Crystal, Space group, System, Functional, Remark, Result
otherwise H-covered Si(111), -, "reaction SiH4(g) → SiH3* + H* (dissociative adsorption) at two neighbouring top atoms (bare Si and bare Si), 1.15 nm² cell", HSE06-D3(BJ)//r²SCAN+rVV10, r2SCAN+rVV10 missed its lab check on barriers, Ea (relative to the adsorbed state) 0.18 eV; saddle-point energy relative to the separated reactants -0.14 eV; energy barrier of the reverse step 2.50 eV; overall energy barrier (largest rise from any state to a later one) 0.18 eV
near-interface Sn_Ga plus F in an a-Al2O3/a-InGaZnO4 stack, -, distance from interface 1 into the amorphous InGaZnO4: 6.9 Å, HSE06 hybrid DFT, one site in one model; includes a wider rearrangement of the stack; not checked against measurements, "energy required to remove the F atom to a free atom, with the Fermi level at the VBM of amorphous InGaZnO4 1.10 eV; energy released on binding a free F atom, with the Fermi level at mid-gap of amorphous InGaZnO4 2.41 eV; binding energy of F relative to a free F atom (positive if bound), Fermi level at the CBM of amorphous InGaZnO4 3.72 eV"
orthorhombic Ti3Pt5, Ibam, "at the r2SCAN equilibrium geometry, lattice constants ordered a < c < b", LAK + Boltzmann transport with a constant mean free path, not checked against measurements, "three-axis average of the transverse orbital MR at a field-mean free path product of 100 T nm 2.4 %; three-axis average of the transverse orbital MR at a field-mean free path product of 1000 T nm 56 %; orbital contribution to the longitudinal magnetoresistance at Bλ = 100 T nm, averaged over x, y and z 1.3 %; orbital contribution to the longitudinal magnetoresistance at Bλ = 1000 T nm, averaged over x, y and z 20 %"
amorphous SiO2 with 4.1 OH per nm², -, "reaction O-H* + Ru(EtCp)(dmpd) → O-Ru(EtCp)* + Hdmpd (Ru(EtCp)(dmpd) = (2,4-dimethylpentadienyl)(ethylcyclopentadienyl)ruthenium) at a full inhibitor layer of acetic acid (bound by AcOH + OH* → C2H3O2* + H2O; 3.4 per nm²), 1.45 nm² cell", optB88-vdW//r²SCAN+rVV10, "not checked against measurements; from a constrained structure, not a true saddle; one patch of a glass that a learned potential made; the slab has a lower form", "ETS − E(separated reactants) 0.67 eV; ΔETS, inhibited minus uninhibited surface, each at its best site 1.50 eV"
4H-SiC, -, "Be–H complex (Be_Si–H_i), Si site with quasi-cubic stacking, spin magnetic moments of 1 μB in the 0 charge state and 0 μB in the -1 charge state, with the -1 state in a metastable atomic configuration", DD-r²SCAN, such values missed their lab check, "effective harmonic phonon energy of the q = 0 potential energy curve in the 0/-1 configuration coordinate diagram 49 meV; Franck–Condon relaxation energy in charge state -1 after a vertical transition from charge state 0 0.52 eV; Huang–Rhys factor in charge state -1, starting from the geometry of charge state 0 6.5; effective harmonic phonon energy of the q = -1 potential energy curve in the 0/-1 configuration coordinate diagram 75 meV; PL FWHM (0 K, electron capture, initial charge 0) 0.51 eV"
B2 OsSi, -, -, r2SCAN meta-GGA, not checked against measurements, electron-phonon coupling parameter 0.186; transport electron-phonon coupling constant λtr 0.170; logarithmic average phonon frequency ω_log 16.3 meV
BF3 on Ir(211), -, -, optB88-vdW//rev-vdW-DF2, the same calculation in rev-vdW-DF2 missed its lab check, "adsorption energy ΔE_ads (exothermic negative) -0.31 eV; ΔE_form with HF, BH3 and H2 gases as the energy reference -4.54 eV"
orthorhombic Pca2_1 Hf0.5Zr0.5O2 with Al and Ga on 6.25% and 6.25% of the cation sites and compensating V_O on 3.12% of the O sites, -, "zero stress, single Hf14Zr14Al2Ga2O62 SQS, single domain, axis 1 ∥ long axis, axis 3 ∥ P (fluorite reference)", DFT (PBEsol), not checked against measurements; the polar phase is strongly distorted, elastic constant C44 62 GPa; elastic constant C55 50 GPa; elastic constant C66 75 GPa
cubic NbC, Fm-3m, Co interstitial migration, optB86b-vdW on r²SCAN geometries, not checked against measurements; sensitive to the numerical settings, "Em (3D) 2.41 eV; formation energy of the highest transition state for Co migration, referenced to bulk Co 6.13 eV"
Si segregated to the coincidence interface between Ru(0001) and O-terminated alpha-quartz SiO2(0001), -, "interfacial solute density of one atom per 0.82 nm², 13:4 surface cells in coincidence at 13.9°, SiO2 side strained by -0.9% and -0.9%", DFT (PBEsol), "not checked against measurements; an idealized interface, with no sites tried inside the SiO2; a lower, rearranged form isn't counted", "solute binding energy at the most stable site relative to a substitutional site in bulk Ru, negative if bound -1.66 eV"
amorphous indium-zinc oxide (1:3 In:Zn), -, "In atom (bonded to 5 O at 2.09 to 2.16 Å), defect-free quenched configuration #2", HSE06 on r²SCAN geometries, "such values missed their lab check, which had only other elements; a learned potential made the glass", ¹¹⁵In C_Q 146 MHz
electron-impact cracking of Al(NCO)3 gas to Al(NCO)2⁺ + NCO + 2e⁻, -, -, r²SCAN-D4//ωB97X-D3(BJ), not checked against measurements, "Eth (thermochemical, 0 K) 12.86 eV"
reaction Ir(acac)3* + H* → Ir(acac)2* + Hacac* on Al/Ir-terminated IrAl(110), -, "Hacac: acetylacetone (enol), acac: acetylacetonate", rev-vdW-DF2, "this method missed its lab check; the path may rise further; only an estimate, as no saddle converged", activation barrier with respect to the separately adsorbed reactants 1.09 eV
gaseous CCl2BrI, -, name: bromodichloroiodomethane, B2GP-PLYP-D3(BJ)//ωB97X-D3(BJ), the ion is at best metastable, adiabatic ionization energy (AIE) 9.52 eV
monoclinic La5Ru2, C2/c, "r²SCAN geometry, b < c < a setting", r2SCAN meta-GGA, -, "ρλ product (constant mean free path, from the direction-averaged conductivity) 29.4 ×10⁻¹⁶ Ω m²"
amorphous indium-zinc oxide (1:1 In:Zn), -, "O atom (neighbours In at 2.05 Å (which has 4 O), Zn at 2.10 Å (4 O), Zn at 2.11 Å (4 O), In at 2.19 Å (5 O); 2.87 Å from the defect) at an O vacancy (charge +1; the missing O was bonded to 4 In; nearest metals In at 2.1 Å, In at 2.3 Å, In at 2.4 Å, In at 2.4 Å and Zn at 3.3 Å)", LAK on r²SCAN geometries, not checked against measurements; a learned potential made the glass; it may ionize in a larger cell; this form is never the stable one in HSE06, ¹⁷O isotropic hyperfine coupling constant -35.3 MHz; oxygen-17 principal hyperfine parameter A of smallest magnitude -29.1 MHz; intermediate-magnitude ¹⁷O A-tensor principal component -29.3 MHz; ¹⁷O hyperfine principal value (largest in magnitude) -47.6 MHz